We ran RPBE-D3//r²SCAN+rVV10 on hexafluoroacetylacetone (enol) adsorbed on fluorinated wurtzite ZnO(10-10), with 11.9 F per nm² (molecular adsorption, coverage 0.75 nm⁻²) (remark: not checked against measurements; the surface is metastable, as it has a lower form; at best metastable, as a reacted form is lower in r2SCAN+rVV10; a bond of the surface opens) and found that its E_ads (negative for stable adsorption) is -0.59 eV. When atomic H adsorbed on a free monolayer of WSe₂ (θ = 0.66 nm⁻²) is calculated with rev-vdW-DF2//r²SCAN+rVV10 (remark: not checked against measurements), the E_ads (negative for stable adsorption) is -1.02 eV and the adsorption energy per half H₂ molecule consumed, free H₂ as reference is 1.41 eV.